Crystal & Functional & Result \\
\hline
B2 VTc (100) on top of cubic Ca$_3$SnO (100) & r2SCAN+rVV10 & smallest cross-interface atomic separation 2.08 Å; interface dipole (ID) 1.94 eV \\
LiCoO2(10-14) covered by Pt(100), lattice match 2 & r2SCAN+rVV10 & smallest cross-interface atomic separation 2.11 Å; interface dipole (ID) 1.73 eV \\
tetragonal ZrH$_2$ (112) on top of α-SnWO$_4$ (010) & r2SCAN+rVV10 & smallest cross-interface atomic separation 1.97 Å; interface dipole (ID) -0.569 eV \\
fcc Cu (100) on top of cubic BaTe (100) & r2SCAN+rVV10 & smallest cross-interface atomic separation 2.98 Å; interface dipole (ID) 1.77 eV \\
cubic C (110) on top of cubic SrF$_2$ (111) & r2SCAN+rVV10 & smallest cross-interface atomic separation 1.45 Å \\
Fm-3m YH2(110) on F-43m ZnS(110) & r2SCAN+rVV10 & smallest cross-interface atomic separation 2.71 Å; interface dipole (ID) -2.55 eV \\
cubic HoTe (100) on top of orthorhombic AlGaN$_2$ (010) [wurtzite (10-10)] & r2SCAN+rVV10 & smallest cross-interface atomic separation 2.19 Å; interface dipole (ID) -1.26 eV \\
cubic Ir (111) on top of trigonal SrMg$_2$N$_2$ (10$\bar{1}$1), lattice match 3 & r2SCAN+rVV10 & smallest cross-interface atomic separation 1.93 Å; interface dipole (ID) 3.09 eV \\
Heusler Co$_2$FeSi (110) on top of cubic Co$_2$MnSi (110) & r2SCAN+rVV10 & smallest cross-interface atomic separation 2.45 Å; contact potential difference Φ(Co$_2$FeSi) − Φ(Co$_2$MnSi) 0.169 eV \\
I4/mcm CuAl2(110) on P3121 Se(10-10) & r2SCAN+rVV10 & smallest cross-interface atomic separation 2.43 Å; interface dipole (ID) 0.221 eV \\
tetragonal Sn (110) on top of wurtz-stannite Cu$_2$MgSiS$_4$ (010) & r2SCAN+rVV10 & smallest cross-interface atomic separation 2.62 Å; interface dipole (ID) -0.164 eV \\
orthorhombic FeAl$_6$ (100) on top of cubic Y$_2$O$_3$ (110) & r2SCAN+rVV10 & smallest cross-interface atomic separation 1.80 Å; interface dipole (ID) 2.20 eV \\
hexagonal NbSi$_2$ (0001) on top of rhombohedral CsICl$_2$ (01$\bar{1}$2) & r2SCAN+rVV10 & smallest cross-interface atomic separation 2.37 Å; interface dipole (ID) -1.26 eV \\
F-43m ZnSe(110) on I-43d Sc4C3(110) & r2SCAN+rVV10 & smallest cross-interface atomic separation 1.97 Å \\
rhombohedral Pt$_3$Te$_4$ (0001) on top of cubic BaSnO$_3$ (100) & r2SCAN+rVV10 & smallest cross-interface atomic separation 2.97 Å; interface dipole (ID) -0.340 eV \\
Fm-3m TiN(100) on I4/mmm Ca4Bi2O(001) & r2SCAN+rVV10 & smallest cross-interface atomic separation 2.48 Å; interface dipole (ID) -0.186 eV \\
C15 ScNi$_2$ (111) on top of orthorhombic LaOS (111) & r2SCAN+rVV10 & smallest cross-interface atomic separation 2.01 Å; interface dipole (ID) 0.823 eV \\
trigonal TiTe$_2$ (0001) on top of rhombohedral Bi$_2$Te$_2$Se (0001) & r2SCAN+rVV10 & smallest cross-interface atomic separation 3.69 Å; interface dipole (ID) 0.101 eV \\
tetragonal CoPt (101) on top of orthorhombic PbO (100) & r2SCAN+rVV10 & smallest cross-interface atomic separation 2.73 Å; interface dipole (ID) 1.53 eV \\
cubic TiN (100) on top of half-Heusler VFeSb (110), lattice match 2 & r2SCAN+rVV10 & smallest cross-interface atomic separation 2.10 Å; interface dipole (ID) -1.34 eV \\
cubic Nb$_3$Al$_2$C (100) on top of HfO$_2$ (001) (Pbca), lattice match 2 & r2SCAN+rVV10 & smallest cross-interface atomic separation 1.84 Å; interface dipole (ID) -0.724 eV \\
P63/mmc Ti3AlC2(0001) on F-43m InSb(110), fit 3 & r2SCAN+rVV10 & smallest cross-interface atomic separation 2.74 Å; interface dipole (ID) 0.643 eV \\
Im-3m Nb(100) on Cmc21 Si2N2O(010), fit 4 & r2SCAN+rVV10 & smallest cross-interface atomic separation 2.07 Å; interface dipole (ID) -1.26 eV \\
cubic YP (100) on top of orthorhombic Sb$_2$Se$_3$ (100) & r2SCAN+rVV10 & smallest cross-interface atomic separation 2.88 Å; interface dipole (ID) -0.413 eV \\
fcc Pb (100) on top of rhombohedral ZnTiO$_3$ (10$\bar{1}$4) & r2SCAN+rVV10 & smallest cross-interface atomic separation 2.54 Å; interface dipole (ID) -0.613 eV \\
tetragonal PbTiO$_3$ (100) on top of cuprite Cu$_2$O (110) & r2SCAN+rVV10 & smallest cross-interface atomic separation 1.87 Å \\
I4/mmm MoSi2(001) on Cmcm CaSO4(010) & r2SCAN+rVV10 & smallest cross-interface atomic separation 1.89 Å; interface dipole (ID) 1.10 eV \\
cubic Nb$_3$Ge (110) on top of rhombohedral Sr$_3$P$_2$O$_8$ (01$\bar{1}$2) & r2SCAN+rVV10 & smallest cross-interface atomic separation 2.09 Å; interface dipole (ID) 1.54 eV \\
rhombohedral CaCO$_3$ (10$\bar{1}$1) on top of trigonal GaPO$_4$ (10$\bar{1}$0), lattice match 3 & r2SCAN+rVV10 & smallest cross-interface atomic separation 1.84 Å \\
bcc Ta (100) on top of rock-salt TbN (100) & r2SCAN+rVV10 & smallest cross-interface atomic separation 2.06 Å; interface dipole (ID) 1.20 eV \\
P4/mbm V3B2(110) on R-3 BaSnF6(01-12) & r2SCAN+rVV10 & smallest cross-interface atomic separation 2.03 Å; interface dipole (ID) 0.639 eV \\
cubic LaRh$_2$ (100) on top of antifluorite Li$_2$O (111), lattice match 2 & r2SCAN+rVV10 & smallest cross-interface atomic separation 2.33 Å; interface dipole (ID) 1.23 eV \\